Q: What does r2SCAN give for the (011) face of Y₃CuTe₅ in Cmcm?
A: The surface energy is 0.39 J/m2.

Q: What does r2SCAN+rVV10 give for BiRuO5 in P-1?
A: The formation energy is -0.98 eV atom⁻¹.